DFT results

an isolated pair of neutral Y and Cs atoms, lowest electronic state found, spin-unrestricted
functional: scalar-relativistic MP2
remark: unlike r2SCAN's
net number of unpaired spins at a separation of 0.6 Å: 2
net number of unpaired spins at a separation of 1.1 Å: 0.00
net number of unpaired spins at a separation of 1.3 Å: 0.00
net number of unpaired spins at a separation of 1.4 Å: 2
net number of unpaired spins at a separation of 1.5 Å: 2
net number of unpaired spins at a separation of 1.6 Å: 2

free pair of neutral cobalt and tungsten atoms, different orbitals for different spins, lowest state found
functional: scalar-relativistic r²SCAN
remark: spin-contaminated, so the true ground state's may differ
net number of unpaired spins at a separation of 2 Å: 3

free pair of neutral copper and technetium atoms, different orbitals for different spins, lowest state found
functional: scalar-relativistic r²SCAN
net number of unpaired spins at a separation of 2.2 Å: 6

free pair of neutral chlorine and cobalt atoms, different orbitals for different spins, lowest state found
functional: scalar-relativistic r²SCAN
net number of unpaired spins at a separation of 0.2 Å: 0.00
net number of unpaired spins at a separation of 0.25 Å: 0.00
net number of unpaired spins at a separation of 0.3 Å: 4
net number of unpaired spins at a separation of 0.35 Å: 0.00
net number of unpaired spins at a separation of 0.4 Å: 0.00
net number of unpaired spins at a separation of 0.45 Å: 0.00

free pair of neutral argon and tellurium atoms, different orbitals for different spins, lowest state found
functional: scalar-relativistic Hartree-Fock
remark: unlike r2SCAN's
net number of unpaired spins at a separation of 0.9 Å: 0.00
net number of unpaired spins at a separation of 2.4 Å: 2

free pair of neutral iron and bismuth atoms, different orbitals for different spins, lowest state found
functional: scalar-relativistic r²SCAN
net number of unpaired spins at a separation of 0.8 Å: 3
net number of unpaired spins at a separation of 0.9 Å: 3
net number of unpaired spins at a separation of 1 Å: 1
net number of unpaired spins at a separation of 1.1 Å: 3
net number of unpaired spins at a separation of 1.2 Å: 3
net number of unpaired spins at a separation of 1.3 Å: 1

free pair of neutral rhodium and tungsten atoms, different orbitals for different spins, lowest state found
functional: scalar-relativistic r²SCAN
net number of unpaired spins at a separation of 1.6 Å: 3
net number of unpaired spins at a separation of 1.8 Å: 3
net number of unpaired spins at a separation of 2 Å: 3

free pair of neutral titanium and technetium atoms, different orbitals for different spins, lowest state found
functional: scalar-relativistic r²SCAN
net number of unpaired spins at a separation of 0.25 Å: 1
net number of unpaired spins at a separation of 0.3 Å: 1
net number of unpaired spins at a separation of 0.35 Å: 3
net number of unpaired spins at a separation of 0.4 Å: 3
net number of unpaired spins at a separation of 0.45 Å: 1
net number of unpaired spins at a separation of 0.5 Å: 1

free pair of neutral sodium and copper atoms, different orbitals for different spins, lowest state found
functional: scalar-relativistic r²SCAN
net number of unpaired spins at a separation of 0.15 Å: 2
net number of unpaired spins at a separation of 0.2 Å: 2
net number of unpaired spins at a separation of 0.25 Å: 2
net number of unpaired spins at a separation of 0.3 Å: 0.00
net number of unpaired spins at a separation of 0.35 Å: 0.00
net number of unpaired spins at a separation of 0.4 Å: 0.00

an isolated pair of neutral Co and Cs atoms, lowest electronic state found, spin-unrestricted
functional: scalar-relativistic r²SCAN
net number of unpaired spins at a separation of 0.3 Å: 2
net number of unpaired spins at a separation of 0.35 Å: 2
net number of unpaired spins at a separation of 0.45 Å: 2
net number of unpaired spins at a separation of 0.6 Å: 2
net number of unpaired spins at a separation of 0.7 Å: 0.00
net number of unpaired spins at a separation of 0.8 Å: 0.00

free pair of neutral selenium and lutetium atoms, different orbitals for different spins, lowest state found
functional: scalar-relativistic r²SCAN
net number of unpaired spins at a separation of 0.35 Å: 1
net number of unpaired spins at a separation of 0.4 Å: 1
net number of unpaired spins at a separation of 0.45 Å: 1
net number of unpaired spins at a separation of 0.5 Å: 1
net number of unpaired spins at a separation of 0.6 Å: 1
net number of unpaired spins at a separation of 0.7 Å: 1

free pair of neutral nickel and mercury atoms, different orbitals for different spins, lowest state found
functional: scalar-relativistic ωB97M-V
remark: unlike r2SCAN's
net number of unpaired spins at a separation of 0.9 Å: 0.00

an isolated pair of neutral B and Rh atoms, lowest electronic state found, spin-unrestricted
functional: scalar-relativistic PBE0
remark: unlike r2SCAN's
net number of unpaired spins at a separation of 0.2 Å: 0.00

free pair of neutral titanium and lutetium atoms, different orbitals for different spins, lowest state found
functional: scalar-relativistic r²SCAN
net number of unpaired spins at a separation of 1.3 Å: 3
net number of unpaired spins at a separation of 1.4 Å: 3
net number of unpaired spins at a separation of 1.5 Å: 1
net number of unpaired spins at a separation of 1.6 Å: 1
net number of unpaired spins at a separation of 1.8 Å: 5
net number of unpaired spins at a separation of 2 Å: 5

free pair of neutral silicon and ruthenium atoms, different orbitals for different spins, lowest state found
functional: scalar-relativistic r²SCAN
net number of unpaired spins at a separation of 1.8 Å: 2
net number of unpaired spins at a separation of 2 Å: 2

free pair of neutral phosphorus and niobium atoms, different orbitals for different spins, lowest state found
functional: scalar-relativistic r²SCAN
net number of unpaired spins at a separation of 0.5 Å: 0.00
net number of unpaired spins at a separation of 0.6 Å: 0.00
net number of unpaired spins at a separation of 0.7 Å: 0.00
net number of unpaired spins at a separation of 0.8 Å: 0.00
net number of unpaired spins at a separation of 0.9 Å: 0.00
net number of unpaired spins at a separation of 1 Å: 2